Relaxed structures from a DFT study of perovskite CaTiO3 with 1 Cd for Ca in 8 formula units; stress-free

They can include metastable forms, forms that only their symmetry keeps from distorting, and reference structures, such as a clean host or a free molecule. Many lattices were held, and may come from another functional. Learned potentials proposed many of the starting structures, and made any amorphous part.

A crystal, started in the perovskite structure (Ca7CdTi8O24), relaxed in PBEsol with the lattice free:
{"group": "Pm", "cell": {"a": 7.606, "b": 7.592, "c": 7.627, "beta": 91.15}, "sites": [["Ca", "1a", 0.4726, 0, 0.5164], ["Ca", "1a", 0.9767, 0, 0.0191], ["Ca", "1a", 0.9813, 0, 0.5274], ["Ca", "1b", 0.0177, 0.5, 0.4695], ["Ca", "1b", 0.0279, 0.5, 0.9841], ["Ca", "1b", 0.5196, 0.5, 0.9713], ["Ca", "1b", 0.5281, 0.5, 0.4799], ["Cd", "1a", 0.4865, 0, 0.0151], ["O", "1a", 0.2293, 0, 0.1995], ["O", "1a", 0.3008, 0, 0.7868], ["O", "1a", 0.7202, 0, 0.6992], ["O", "1a", 0.7968, 0, 0.2846], ["O", "1b", 0.1966, 0.5, 0.7204], ["O", "1b", 0.2748, 0.5, 0.3047], ["O", "1b", 0.7052, 0.5, 0.2199], ["O", "1b", 0.7785, 0.5, 0.8047], ["O", "2c", 0.2064, 0.2059, 0.5043], ["O", "2c", 0.2874, 0.3, 0.0041], ["O", "2c", 0.4975, 0.2937, 0.7104], ["O", "2c", 0.4996, 0.2183, 0.3025], ["O", "2c", 0.7013, 0.2049, 0.0025], ["O", "2c", 0.7915, 0.2931, 0.5038], ["O", "2c", 0.9979, 0.2869, 0.21], ["O", "2c", 0.9981, 0.2083, 0.7958], ["Ti", "2c", 0.2507, 0.2516, 0.7433], ["Ti", "2c", 0.2578, 0.2517, 0.243], ["Ti", "2c", 0.752, 0.2491, 0.2477], ["Ti", "2c", 0.7525, 0.2505, 0.7469]]}

A crystal, started in the perovskite structure (Ca7CdTi8O24), relaxed in r2SCAN+rVV10 with the lattice free:
{"group": "Pm", "cell": {"a": 7.616, "b": 7.604, "c": 7.629, "beta": 91.0}, "sites": [["Ca", "1a", 0.474, 0, 0.5159], ["Ca", "1a", 0.9777, 0, 0.0186], ["Ca", "1a", 0.9821, 0, 0.5258], ["Ca", "1b", 0.017, 0.5, 0.4715], ["Ca", "1b", 0.0265, 0.5, 0.9848], ["Ca", "1b", 0.5186, 0.5, 0.9728], ["Ca", "1b", 0.5269, 0.5, 0.4811], ["Cd", "1a", 0.4866, 0, 0.0158], ["O", "1a", 0.229, 0, 0.2009], ["O", "1a", 0.2997, 0, 0.7866], ["O", "1a", 0.7208, 0, 0.7], ["O", "1a", 0.7956, 0, 0.2839], ["O", "1b", 0.1986, 0.5, 0.7207], ["O", "1b", 0.2749, 0.5, 0.3033], ["O", "1b", 0.7063, 0.5, 0.2196], ["O", "1b", 0.7782, 0.5, 0.8029], ["O", "2c", 0.2072, 0.2069, 0.5039], ["O", "2c", 0.2875, 0.2981, 0.0038], ["O", "2c", 0.4977, 0.2924, 0.7104], ["O", "2c", 0.4997, 0.2181, 0.3004], ["O", "2c", 0.7021, 0.2056, 0.002], ["O", "2c", 0.7911, 0.2921, 0.5032], ["O", "2c", 0.9981, 0.2861, 0.21], ["O", "2c", 0.9983, 0.2094, 0.7949], ["Ti", "2c", 0.2507, 0.2513, 0.7445], ["Ti", "2c", 0.2566, 0.2515, 0.2441], ["Ti", "2c", 0.7516, 0.2491, 0.2484], ["Ti", "2c", 0.752, 0.2501, 0.7477]]}

A crystal, started in the perovskite structure (Ca7CdTi8O24), relaxed in LDA with the lattice free:
{"group": "Pm", "cell": {"a": 7.535, "b": 7.52, "c": 7.541, "beta": 91.23}, "sites": [["Ca", "1a", 0.4698, 0, 0.5178], ["Ca", "1a", 0.9747, 0, 0.0207], ["Ca", "1a", 0.9806, 0, 0.5304], ["Ca", "1b", 0.0182, 0.5, 0.4684], ["Ca", "1b", 0.0286, 0.5, 0.9836], ["Ca", "1b", 0.5197, 0.5, 0.9711], ["Ca", "1b", 0.5296, 0.5, 0.4797], ["Cd", "1a", 0.4854, 0, 0.0185], ["O", "1a", 0.2302, 0, 0.1962], ["O", "1a", 0.3025, 0, 0.7869], ["O", "1a", 0.7194, 0, 0.6969], ["O", "1a", 0.8001, 0, 0.2844], ["O", "1b", 0.1952, 0.5, 0.7188], ["O", "1b", 0.2767, 0.5, 0.3054], ["O", "1b", 0.7049, 0.5, 0.2184], ["O", "1b", 0.7791, 0.5, 0.8053], ["O", "2c", 0.2059, 0.2046, 0.5025], ["O", "2c", 0.2882, 0.3015, 0.0026], ["O", "2c", 0.4978, 0.2946, 0.7088], ["O", "2c", 0.5007, 0.2169, 0.3028], ["O", "2c", 0.7006, 0.2035, 0.0014], ["O", "2c", 0.793, 0.2941, 0.5028], ["O", "2c", 0.9986, 0.2068, 0.796], ["O", "2c", 0.999, 0.288, 0.2082], ["Ti", "2c", 0.2497, 0.2516, 0.7454], ["Ti", "2c", 0.2561, 0.2516, 0.2445], ["Ti", "2c", 0.7507, 0.25, 0.749], ["Ti", "2c", 0.7515, 0.249, 0.2503]]}
